Computed values

gaseous [La(OSiMe3)3]2 was studied in PBE0-D3(BJ), where its molecular dipole equals 0.09 D, its energy of the highest-lying occupied molecular orbital equals -7.36 eV, its calculated E_LUMO − E_HOMO equals 6.58 eV, its ZPE equals 1807.2 kJ/mol, its S°(298 K) equals 1344 J/(mol K) and its strongest infrared absorption peak, harmonic wavenumber equals 936 cm⁻¹. Within ωB97X-D3(BJ), gaseous Si(CH3)3(NH2) is found to have a μ_tot of 0.75 D. Within scalar-relativistic r²SCAN, an isolated pair of neutral Cu and Ru atoms (lowest electronic state found, positive if the Ru end is positive) is found to have a dipole moment at R = 2.2 Å of 0.78 D. gaseous BF3(py) (name: trifluoro(pyridine)boron) was studied in ωB97M-V without VV10//ωB97X-D3(BJ), where its μ_tot equals 8.15 D. gaseous WCl5(thf) (thf: tetrahydrofuran) was studied in PBE0-D3(BJ), where its molecular dipole equals 7.12 D, its energy of the highest-lying occupied molecular orbital equals -6.44 eV, its calculated E_LUMO − E_HOMO equals 2.38 eV, its ZPE equals 331.8 kJ/mol, its S°(298 K) equals 526 J/(mol K) and its strongest infrared absorption peak, harmonic wavenumber equals 356 cm⁻¹. Within ωB97M-V without VV10//ωB97X-D3(BJ), gaseous Cr(PF3)3 (name: tris(trifluorophosphine)chromium) (remark: a ground state's spin is unsure) is found to have a μ_tot of 1.81 D. Within ωB97M-V without VV10//ωB97X-D3(BJ), gaseous CoCp(N2) (name: (cyclopentadienyl)(dinitrogen)cobalt) is found to have a μ_tot of 1.51 D. Within scalar-relativistic r²SCAN, the oxygen–arsenic neutral-atom pair in isolation (lowest state found, a positive value means As is the positive end of the dipole) is found to have a dipole moment at R = 1 Å of -0.59 D, a dipole moment at R = 1.1 Å of -0.02 D, a dipole moment at R = 1.2 Å of 0.53 D, a dipole moment at R = 1.3 Å of 1.05 D and a dipole moment at R = 1.4 Å of 1.54 D. Within ωB97M-V without VV10//ωB97X-D3(BJ), gaseous Zn(nBu) (name: butylzinc) is found to have a μ_tot of 0.57 D. gaseous Zn(acnac)2 (acnac: 4-methylamino-3-penten-2-onato) was studied in PBE0-D3(BJ), where its molecular dipole equals 3.05 D, its energy of the highest-lying occupied molecular orbital equals -5.79 eV, its calculated E_LUMO − E_HOMO equals 5.03 eV, its ZPE equals 805.1 kJ/mol, its S°(298 K) equals 620 J/(mol K) and its strongest infrared absorption peak, harmonic wavenumber equals 1573 cm⁻¹. Within PBE0-D3(BJ), gaseous GaMe2(NCO) is found to have a molecular dipole of 3.91 D, an energy of the highest-lying occupied molecular orbital of -7.77 eV, a calculated E_LUMO − E_HOMO of 6.75 eV, a ZPE of 223.0 kJ/mol, a S°(298 K) of 397 J/(mol K) and a strongest infrared absorption peak, harmonic wavenumber of 2346 cm⁻¹. the hydrogen–carbon neutral-atom pair in isolation (lowest state found, a positive value means C is the positive end of the dipole) was studied in scalar-relativistic r²SCAN, where its dipole moment at R = 0.05 Å equals 0.01 D, its dipole moment at R = 0.07 Å equals 0.04 D, its dipole moment at R = 0.1 Å equals 0.13 D, its dipole moment at R = 0.125 Å equals 0.26 D, its dipole moment at R = 0.15 Å equals 0.40 D and its dipole moment at R = 0.2 Å equals 0.53 D. the mercury–lead neutral-atom pair in isolation (lowest state found, a positive value means Pb is the positive end of the dipole) was studied in scalar-relativistic r²SCAN, where its dipole moment at R = 1.6 Å equals -0.02 D, its dipole moment at R = 1.8 Å equals -0.32 D, its dipole moment at R = 2 Å equals -0.55 D, its dipole moment at R = 2.2 Å equals -0.74 D, its dipole moment at R = 2.4 Å equals -0.90 D and its dipole moment at R = 2.6 Å equals -1.01 D. the fluorine–osmium neutral-atom pair in isolation (lowest state found, a positive value means Os is the positive end of the dipole) was studied in scalar-relativistic r²SCAN, where its dipole moment at R = 0.2 Å equals 0.34 D, its dipole moment at R = 0.25 Å equals -0.17 D, its dipole moment at R = 0.3 Å equals 1.00 D, its dipole moment at R = 0.35 Å equals 0.85 D, its dipole moment at R = 0.4 Å equals 0.55 D and its dipole moment at R = 0.45 Å equals -0.10 D. the argon–gold neutral-atom pair in isolation (lowest state found, a positive value means Au is the positive end of the dipole) was studied in scalar-relativistic r²SCAN, where its dipole moment at R = 0.3 Å equals 3.88 D, its dipole moment at R = 0.35 Å equals 3.87 D, its dipole moment at R = 0.4 Å equals 3.76 D, its dipole moment at R = 0.45 Å equals 2.79 D, its dipole moment at R = 0.5 Å equals 0.01 D and its dipole moment at R = 0.6 Å equals -1.06 D. gaseous Al(OSiMe3)3 was studied in PBE0-D3(BJ), where its molecular dipole equals 1.07 D, its energy of the highest-lying occupied molecular orbital equals -7.85 eV, its calculated E_LUMO − E_HOMO equals 7.20 eV, its ZPE equals 912.3 kJ/mol, its S°(298 K) equals 756 J/(mol K) and its strongest infrared absorption peak, harmonic wavenumber equals 1074 cm⁻¹. gaseous SiCp(NMe2)3 was studied in PBE0-D3(BJ), where its molecular dipole equals 1.22 D, its energy of the highest-lying occupied molecular orbital equals -5.74 eV, its calculated E_LUMO − E_HOMO equals 5.43 eV, its ZPE equals 875.3 kJ/mol, its S°(298 K) equals 570 J/(mol K) and its strongest infrared absorption peak, harmonic wavenumber equals 1021 cm⁻¹. Within ωB97X-D3(BJ), gaseous Mo(OSi(OSiH3)3)(CH3)F4 is found to have a μ_tot of 1.69 D. Within PBE0-D3(BJ), gaseous AlMe2(NEt2) is found to have a molecular dipole of 0.31 D, an energy of the highest-lying occupied molecular orbital of -6.12 eV, a calculated E_LUMO − E_HOMO of 5.76 eV, a ZPE of 551.7 kJ/mol, a S°(298 K) of 464 J/(mol K) and a strongest infrared absorption peak, harmonic wavenumber of 3121 cm⁻¹. Within ωB97X-D3(BJ), gaseous MoO(OSi(NH2)3)(OH)Br2 is found to have a μ_tot of 5.99 D. gaseous AlH2(OiPr) was studied in PBE0-D3(BJ), where its molecular dipole equals 0.94 D, its energy of the highest-lying occupied molecular orbital equals -8.03 eV, its calculated E_LUMO − E_HOMO equals 6.99 eV, its ZPE equals 293.1 kJ/mol, its S°(298 K) equals 351 J/(mol K) and its strongest infrared absorption peak, harmonic wavenumber equals 776 cm⁻¹. Within ωB97X-D3(BJ), gaseous WO(CH3)Cl3 is found to have a μ_tot of 1.66 D. the fluorine–tungsten neutral-atom pair in isolation (lowest state found, a positive value means W is the positive end of the dipole) was studied in scalar-relativistic r²SCAN, where its dipole moment at R = 0.5 Å equals -2.41 D, its dipole moment at R = 0.6 Å equals -5.36 D, its dipole moment at R = 0.7 Å equals -4.49 D, its dipole moment at R = 0.8 Å equals -3.94 D, its dipole moment at R = 0.9 Å equals -4.35 D and its dipole moment at R = 1 Å equals -3.53 D. Within ωB97M-V without VV10//ωB97X-D3(BJ), gaseous SiH2MeCl (name: chloro(methyl)silane) is found to have a μ_tot of 1.84 D.